DFT results

Within ωB97M-V//ωB97X-D3(BJ), the gas-phase dissociation Mg(NH2)(NEtMe)⁺ → Mg(NEtMe)⁺ (rearranged) + NH2 (remark: not checked against measurements) is found to have a ΔE<sub>diss</sub>(0 K) of 3.08 eV. the gas-phase dissociation SiMe2(NH2)⁻ → SiMe2 + NH2⁻ was studied in ωB97M-V//ωB97X-D3(BJ) (remark: not checked against measurements), where its ΔE<sub>diss</sub>(0 K) equals 3.49 eV. the gas-phase dissociation BH(AsH3)⁻ (rearranged) → B(AsH3) + H⁻ was studied in ωB97M-V//ωB97X-D3(BJ) (remark: not checked against measurements), where its ΔE<sub>diss</sub>(0 K) equals 6.63 eV. Within ωB97M-V//ωB97X-D3(BJ), H⁺ elimination from CH<sub>2</sub>Br⁺ in vacuum to yield CHBr (remark: not checked against measurements; a ground state's spin is unsure) is found to have a ΔE<sub>diss</sub>(0 K) of 9.23 eV. Within ωB97M-V//ωB97X-D3(BJ), the reaction MoCl<sub>2</sub>(CO)<sub>2</sub>⁺(g) → MoCl(CO)<sub>2</sub>⁺(g) + Cl(g) (remark: not checked against measurements; a ground state's spin is unsure) is found to have a ΔE<sub>diss</sub>(0 K) of 3.49 eV. the gas-phase dissociation SnH2I2⁺ → SnHI2⁺ + H was studied in ωB97M-V//ωB97X-D3(BJ) (remark: not checked against measurements), where its ΔE<sub>diss</sub>(0 K) equals 1.42 eV. Within ωB97M-V//ωB97X-D3(BJ), the gas-phase dissociation GeCl2(OMe)⁺ → GeCl2⁺ + OCH3 (remark: not checked against measurements) is found to have a ΔE<sub>diss</sub>(0 K) of 3.69 eV. Within ωB97M-V//ωB97X-D3(BJ), RhCl(CO)<sub>3</sub>⁺ → CO⁺ + RhCl(CO)<sub>2</sub> (gas phase) (remark: not checked against measurements) is found to have a ΔE<sub>diss</sub>(0 K) of 6.57 eV. Cl⁺ elimination from BCl(OH)⁺ in vacuum to yield B(OH) was studied in ωB97M-V//ωB97X-D3(BJ) (remark: not checked against measurements), where its ΔE<sub>diss</sub>(0 K) equals 9.08 eV. W(CO)<sub>3</sub>⁺ → CO⁺ + W(CO)<sub>2</sub> (gas phase) was studied in ωB97M-V//ωB97X-D3(BJ) (remark: not checked against measurements), where its ΔE<sub>diss</sub>(0 K) equals 9.05 eV. the gas-phase dissociation GeF3I⁺ → GeF3⁺ + I was studied in ωB97M-V//ωB97X-D3(BJ) (remark: not checked against measurements), where its ΔE<sub>diss</sub>(0 K) equals 2.16 eV. Within ωB97M-V//ωB97X-D3(BJ), the gas-phase dissociation ZrCl2(NEtMe)⁻ → ZrCl(NEtMe)⁻ + Cl (remark: not checked against measurements) is found to have a ΔE<sub>diss</sub>(0 K) of 5.39 eV. Within ωB97M-V//ωB97X-D3(BJ), the gas-phase dissociation Ni(MeCp)H⁺ → Ni(MeCp)⁺ + H (remark: not checked against measurements; a ground state's spin is unsure) is found to have a ΔE<sub>diss</sub>(0 K) of 1.86 eV. the gas-phase dissociation AlMe2(NSi2H6)⁻ → AlMe(NSi2H6) + CH3⁻ was studied in ωB97M-V//ωB97X-D3(BJ) (remark: not checked against measurements), where its ΔE<sub>diss</sub>(0 K) equals 3.75 eV. the gas-phase dissociation GaOI⁻ → GaI + O⁻ was studied in ωB97M-V//ωB97X-D3(BJ) (remark: not checked against measurements; unsure, as CCSD(T) disagrees), where its ΔE<sub>diss</sub>(0 K) equals 3.53 eV. F⁺ elimination from GeFI<sub>3</sub>⁺ in vacuum to yield GeI<sub>3</sub> was studied in ωB97M-V//ωB97X-D3(BJ) (remark: not checked against measurements), where its ΔE<sub>diss</sub>(0 K) equals 12.68 eV. the gas-phase dissociation WO2Me2⁺ → W(O)Me2⁺ + O was studied in ωB97M-V//ωB97X-D3(BJ) (remark: not checked against measurements), where its ΔE<sub>diss</sub>(0 K) equals 4.35 eV. the gas-phase dissociation RuH4⁻ → RuH3⁻ + H was studied in ωB97M-V//ωB97X-D3(BJ) (remark: not checked against measurements; a ground state's spin is unsure), where its ΔE<sub>diss</sub>(0 K) equals 2.69 eV. Within ωB97M-V//ωB97X-D3(BJ), the gas-phase dissociation AlH(OtBu)⁺ (rearranged) → Al(OtBu)⁺ + H (remark: not checked against measurements) is found to have a ΔE<sub>diss</sub>(0 K) of 3.43 eV. Within ωB97M-V//ωB97X-D3(BJ), the gas-phase dissociation CHBrI2⁻ → CHI2⁻ + Br (remark: not checked against measurements) is found to have a ΔE<sub>diss</sub>(0 K) of 1.97 eV. the gas-phase dissociation n-C3F7OCH3⁻ (in loosely held pieces) → C2F5 + CH3OCF2⁻ (rearranged) (parent molecule: heptafluoropropyl methyl ether) was studied in ωB97M-V//ωB97X-D3(BJ) (remark: not checked against measurements), where its ΔE<sub>diss</sub>(0 K) equals 0.79 eV. Within ωB97M-V//ωB97X-D3(BJ), the gas-phase dissociation TiCl(NMe2)2⁻ → Ti(NMe2)2⁻ + Cl (remark: not checked against measurements; a ground state's spin is unsure) is found to have a ΔE<sub>diss</sub>(0 K) of 5.37 eV. the gas-phase dissociation AlMe2(CH2tBu)⁻ → AlMe2 + CH2tBu⁻ was studied in ωB97M-V//ωB97X-D3(BJ) (remark: not checked against measurements; the ion is at best metastable), where its ΔE<sub>diss</sub>(0 K) equals 3.24 eV. the gas-phase fragmentation [PH(CF<sub>3</sub>)]⁺ (rearranged structure) → H⁺ + P(CF<sub>3</sub>) was studied in ωB97M-V//ωB97X-D3(BJ) (remark: not checked against measurements), where its ΔE<sub>diss</sub>(0 K) equals 8.54 eV. Within ωB97M-V//ωB97X-D3(BJ), gas-phase elimination of an atomic bromine anion from SbO<sub>2</sub>Br⁻ to leave SbO<sub>2</sub> (remark: not checked against measurements) is found to have a ΔE<sub>diss</sub>(0 K) of 2.10 eV. Within ωB97M-V//ωB97X-D3(BJ), the gas-phase dissociation In(OMe)⁺ → In⁺ + OCH3 (remark: not checked against measurements) is found to have a ΔE<sub>diss</sub>(0 K) of 0.86 eV. Within ωB97M-V//ωB97X-D3(BJ), gas-phase elimination of atomic oxygen from SnOCl₂⁺ yielding SnCl₂⁺ (remark: not checked against measurements) is found to have a ΔE<sub>diss</sub>(0 K) of 2.34 eV. the gas-phase dissociation SeMe(NHMe)⁻ (in loosely held pieces) → Se(NHMe)⁻ + CH3 was studied in ωB97M-V//ωB97X-D3(BJ) (remark: not checked against measurements; the ion is at best metastable), where its ΔE<sub>diss</sub>(0 K) equals 0.87 eV. Within ωB97M-V//ωB97X-D3(BJ), gas-phase elimination of atomic fluorine from RuF₃⁺ yielding RuF₂⁺ (remark: not checked against measurements; a ground state's spin is unsure) is found to have a ΔE<sub>diss</sub>(0 K) of 2.77 eV. the breakup of the free negative ion AsS⁻ into atomic arsenic and S⁻ was studied in ωB97M-V//ωB97X-D3(BJ) (remark: not checked against measurements), where its ΔE<sub>diss</sub>(0 K) equals 3.46 eV. Within ωB97M-V//ωB97X-D3(BJ), the gas-phase dissociation SnMe3(NC4H8)⁻ → SnMe2(NC4H8)⁻ + CH3 (ligand: pyrrolidino) (remark: not checked against measurements; the ion is at best metastable) is found to have a ΔE<sub>diss</sub>(0 K) of 0.63 eV. the gas-phase dissociation Si(nPr)(OMe)3⁺ → Si(nPr)(OMe)2⁺ + OCH3 was studied in ωB97M-V//ωB97X-D3(BJ) (remark: not checked against measurements), where its ΔE<sub>diss</sub>(0 K) equals 1.96 eV.